Ti2GaC(11-20) surface in R3m, t_film = 6.1 Å | r2SCAN+SOC | E_vac − EF: 2.96 eV
Hf9In2Al in P4/mmm, neutral Al-on-In antisite, 24-atom cell | AM05 | DOS near EF (about ±0.4 eV): 0.852 states/eV per atom
In3P2Sb in Cm, Ga replacing In (site 1 of 6), 1 of 18 replaced | DFT-r2SCAN | substitution energy E_sub: 0.14 eV
LiLuS2 in I41/amd | DFT-HSE06 | E_form: -2.00 eV/atom
TiAu4Zn3 in P4/mmm, Cd replacing Au, 1 of 16 replaced | DFT-r2SCAN | substitution energy E_sub: 0.51 eV
W in Pm-3n, (110) surface, 4.4 Å film | HSE03 | calculated bandgap: 0.00 eV [observed: bulk W (β, Pm-3n): band gap 0 eV (a metal, no gap)]
Ni3Cu2Ga in C2/m | DFT-HSE06 (remark: doubtful) | DOS near EF (about ±0.4 eV): 0.276 states/eV per atom
Co3IrGa4 in Pmmm | DFT-PBEsol | E_form: -0.33 eV/atom
Hf4MoPd in P4/mmm | DFT-r2SCAN | calculated bandgap: 0.00 eV
CrMnAs in P4/nmm, vanadium replacing Mn, 1 of 8 replaced | DFT-r2SCAN (remark: doubtful: it includes the strain energy of another functional's geometry) | substitution energy E_sub: -0.15 eV
Ga3Al5As7Sb in Cm, neutral Al-on-As antisite (site 6 of 7), 32-atom simulation cell, with respect to the elemental phases | PET-OMat-S+D3(BJ) (machine-learned potential) | E_form: 3.48 eV
Sc3Ru2Ni in P4/mmm, (110) surface, 9.0 Å film | WC | DOS near EF (about ±0.2 eV): 0.783 states/eV per atom
TaV2Ge6(001) surface in C222, t_film = 19.8 Å | DFT-r2SCAN | E_surf: 1.42 J/m²
HgCoS2 in R-3m | PBEsol+DMFT | calculated bandgap: 0.00 eV
ZnSn2 in Fm-3m, neutral native Sn interstitial, 24-atom supercell, Sn-rich conditions | vdW-DF-cx (remark: doubtful: it includes the strain energy of another functional's geometry) | E_form: 1.48 eV
ZnO in Pbca | revM06 | calculated largest eigenvalue gap in the neighborhood of the Fermi level: 4.443 eV | calculated occupied-unoccupied gap: 4.443 eV [observed: ZnO (P63mc): band gap 3.2 eV (300 K)]
HfTiSe4 in C2/m, sheet, 1 layer | optPBE-vdW | E_vac − EF: 5.51 eV
A15 Ti3Au, W replacing Au, 1 of 8 replaced | DFT-HSE06 | DOS near EF (about ±0.4 eV): 0.748 states/eV per atom
Ti5TaSb2 in P-4m2, neutral Ti-on-Ta antisite, 32-atom simulation cell, with respect to the elemental phases | DFT-r2SCAN | E_form: -0.44 eV
Ag2CrO2 in P-3m1, (10-10) surface, 7.6 Å film | DFT-PBEsol | net magnetic moment μ: 0.53 μ_B/atom
ScCuHfSe4 in Imma, Co replacing Cu, 1 of 4 replaced | SCAN+rVV10 (remark: doubtful: it includes the strain energy of another functional's geometry) | substitution energy E_sub: 0.38 eV
NaAlSe2(010) surface in C2/c, t_film = 13.2 Å | DFT-HSE06 | calculated bandgap: 3.75 eV
CaCdPH in P63mc | DFT-PBEsol | CBM effective mass: 0.44 m0
GaAlB2P4 in Cm | BEEF-vdW (remark: doubtful: it includes the strain energy of another functional's geometry) | E_form: -0.29 eV/atom